Simulation summary

| Compound | Space group | Theory | Result |
|---|---|---|---|
| Y2TiPt4Si3 | #115 | DFT-r2SCAN | field gradient Vzz (Y) -4.00 ×10²¹ V/m²; field gradient's asymmetry (Y) 0.81; field gradient Vzz (Ti) 0.12 ×10²¹ V/m²; field gradient's asymmetry (Ti) 0.00; quadrupole coupling size (Ti) 0.689 MHz; highest NQR line (Ti) 0.148 MHz |
| Ca[B(OH)4]2·2H2O | P2/c | r²SCAN+rVV10 | field gradient Vzz (Ca) -0.86 ×10²¹ V/m²; field gradient's asymmetry (Ca) 0.69; quadrupole coupling size (Ca) 0.844 MHz; highest NQR line (Ca) 0.172 MHz; field gradient Vzz (B) -0.193 ×10²¹ V/m²; field gradient's asymmetry (B) 0.80 |
| SrPt4In | #216 | DFT-r2SCAN | field gradient Vzz (Sr) 0.00 ×10²¹ V/m²; field gradient Vzz (In) 0.00 ×10²¹ V/m² |
| Mg2MnN3 | #36 | DFT-r2SCAN | field gradient Vzz (Mg) 0.90 ×10²¹ V/m²; field gradient's asymmetry (Mg) 0.31; quadrupole coupling size (Mg) 4.31 MHz; highest NQR line (Mg) 1.27 MHz; field gradient Vzz (Mn) 2.66 ×10²¹ V/m²; field gradient's asymmetry (Mn) 0.30 |
| Tl8TeI3Cl3 | #166 | r²SCAN+rVV10 | field gradient Vzz (Cl) -0.67 ×10²¹ V/m²; field gradient's asymmetry (Cl) 0.43; quadrupole coupling size (Cl) 1.33 MHz; highest NQR line (Cl) 0.685 MHz |
| Rb2USe3S | #71 | r²SCAN+rVV10 | field gradient Vzz (Rb) -0.22 ×10²¹ V/m²; field gradient's asymmetry (Rb) 0.01; quadrupole coupling size (Rb) 0.714 MHz; highest NQR line (Rb) 0.357 MHz; field gradient Vzz (S) 2.17 ×10²¹ V/m²; field gradient's asymmetry (S) 0.45 |
| C6H4MoN6O8Zn2 | #121 | r²SCAN+rVV10 | field gradient Vzz (Zn) -4.57 ×10²¹ V/m²; field gradient's asymmetry (Zn) 0.70; quadrupole coupling size (Zn) 13.5 MHz; highest NQR line (Zn) 3.75 MHz; field gradient Vzz (Mo) -0.18 ×10²¹ V/m²; field gradient's asymmetry (Mo) 0.00 |
| KMgScCl6 | P-31c | r²SCAN+rVV10 | field gradient Vzz (Cl) -5.00 ×10²¹ V/m²; field gradient's asymmetry (Cl) 0.57; quadrupole coupling size (Cl) 9.87 MHz; highest NQR line (Cl) 5.20 MHz |
| C24H36N10Ni | #2 | r²SCAN+rVV10 | field gradient Vzz (Ni) -13.5 ×10²¹ V/m²; field gradient's asymmetry (Ni) 0.33; quadrupole coupling size (Ni) 52.9 MHz; highest NQR line (Ni) 26.9 MHz |
| Li2LaAcF8 | #82 | DFT-r2SCAN | field gradient Vzz (La) -7.11 ×10²¹ V/m²; field gradient's asymmetry (La) 0.00; quadrupole coupling size (La) 35.4 MHz; highest NQR line (La) 7.59 MHz; field gradient Vzz (Ac) -22.2 ×10²¹ V/m²; field gradient's asymmetry (Ac) 0.00 |
| SrLaAgSi3 | Fmmm | DFT-r2SCAN | field gradient Vzz (Sr) -1.20 ×10²¹ V/m²; field gradient's asymmetry (Sr) 0.45; quadrupole coupling size (Sr) 8.87 MHz; highest NQR line (Sr) 1.45 MHz; field gradient Vzz (La) -1.39 ×10²¹ V/m²; field gradient's asymmetry (La) 0.50 |
| Tl2ReI2Cl4 | #12 | r²SCAN+rVV10 | field gradient Vzz (Tl) 6.95 ×10²¹ V/m²; field gradient's asymmetry (Tl) 0.01; field gradient Vzz (Re) 13.2 ×10²¹ V/m²; field gradient's asymmetry (Re) 0.04; quadrupole coupling size (Re) 620 MHz; highest NQR line (Re) 186 MHz |
| La3NiAl2O9 | #164 | r²SCAN+U | field gradient Vzz (Ni) 0.28 ×10²¹ V/m²; field gradient's asymmetry (Ni) 0.00; quadrupole coupling size (Ni) 1.12 MHz; highest NQR line (Ni) 0.558 MHz; field gradient Vzz (Al) -0.15 ×10²¹ V/m²; field gradient's asymmetry (Al) 0.00 |
| Rh2CuSi | P4/mmm | DFT-r2SCAN | field gradient Vzz (Si) -1.36 ×10²¹ V/m²; field gradient's asymmetry (Si) 0.00 |
| Y2NiPtC | #123 | DFT-r2SCAN | field gradient Vzz (C) -2.46 ×10²¹ V/m²; field gradient's asymmetry (C) 0.00 |
| La2Rh4ZnAs3 | P-4m2 | DFT-r2SCAN | field gradient Vzz (La) -1.12 ×10²¹ V/m²; field gradient's asymmetry (La) 0.39; quadrupole coupling size (La) 5.59 MHz; highest NQR line (La) 1.18 MHz; field gradient Vzz (Zn) 1.53 ×10²¹ V/m²; field gradient's asymmetry (Zn) 0.00 |
| Au6In2Sb | #164 | DFT-r2SCAN | field gradient Vzz (In) 16.3 ×10²¹ V/m²; field gradient's asymmetry (In) 0.00; quadrupole coupling size (In) 304 MHz; highest NQR line (In) 50.7 MHz |
| AuPI3 | #2 | r²SCAN+rVV10 | field gradient Vzz (P) 3.64 ×10²¹ V/m²; field gradient's asymmetry (P) 0.66 |
| BiTeI | #186 | r²SCAN+rVV10 | field gradient Vzz (I) 12.6 ×10²¹ V/m²; field gradient's asymmetry (I) 0.00; quadrupole coupling size (I) 210 MHz; highest NQR line (I) 63.0 MHz |
| Ni2RhSe4 | #74 | DFT-r2SCAN | field gradient Vzz (Rh) -3.77 ×10²¹ V/m²; field gradient's asymmetry (Rh) 0.13 |
| MgSnVCl6 | #163 | r²SCAN+U | field gradient Vzz (Mg) 0.098 ×10²¹ V/m²; field gradient's asymmetry (Mg) 0.00; quadrupole coupling size (Mg) 0.472 MHz; highest NQR line (Mg) 0.142 MHz; field gradient Vzz (Sn) -1.52 ×10²¹ V/m²; field gradient's asymmetry (Sn) 0.00 |
| RbK(NH2)2 | #6 | r²SCAN+rVV10 | field gradient Vzz (Rb) -0.97 ×10²¹ V/m²; field gradient's asymmetry (Rb) 0.72; quadrupole coupling size (Rb) 3.14 MHz; highest NQR line (Rb) 1.70 MHz; field gradient Vzz (K) -0.21 ×10²¹ V/m²; field gradient's asymmetry (K) 0.32 |
| NaScV2O7 | #5 | DFT-r2SCAN | field gradient Vzz (Na) 1.50 ×10²¹ V/m²; field gradient's asymmetry (Na) 0.44; quadrupole coupling size (Na) 3.76 MHz; highest NQR line (Na) 1.94 MHz; field gradient Vzz (Sc) 1.34 ×10²¹ V/m²; field gradient's asymmetry (Sc) 0.88 |
| KHgICl2 | #11 | r²SCAN+rVV10 | field gradient Vzz (K) 1.14 ×10²¹ V/m²; field gradient's asymmetry (K) 0.58; quadrupole coupling size (K) 1.67 MHz; highest NQR line (K) 0.879 MHz; field gradient Vzz (I) 69.5 ×10²¹ V/m²; field gradient's asymmetry (I) 0.02 |